With transition-state theory on r2SCAN+rVV10, we obtain for the reaction O-H* + MoO2Br2 → O-MoO2Br* + HBr at a full inhibitor layer of acetic acid (bound by AcOH + OH* → C2H3O2* + H2O; 3.4 per nm²) on amorphous SiO2 with 4.1 OH per 100 Å² of surface (1.45 nm² periodic slab, gas held at 10 Pa) (remark: not checked against measurements; one patch of a glass that a learned potential made; the slab has a lower form; with estimated vibrations) a log10 of the net rate per site in s⁻¹, ignoring competing reactions (250 °C) of -6.8, a log10 of the net rate per site in s⁻¹, ignoring competing reactions (400 °C) of -5.5 and a log10 of the net rate per site in s⁻¹, ignoring competing reactions (550 °C) of -4.6.